Computed values

We ran HSE06 on r2SCAN geometries on an H atom (of a hydroxyl; nearest O at 0.997 and 1.70 Å; its O has Ga at 1.88 Å (which has 4 O), In at 2.18 Å (6 O)) at interstitial H (charge +1; as a hydroxyl; nearest metals Ga at 2.3 Å, In at 2.5 Å, In at 2.8 Å, In at 3.1 Å and Zn at 3.2 Å) in melt-quenched amorphous InGaZnO₄ (quench rate 3 K/ps) (remark: such values missed their lab check, which had only other elements; a learned potential made the glass) and found that its C_Q(²H) is 0.202 MHz and its quadrupolar asymmetry parameter ηQ is 0.10.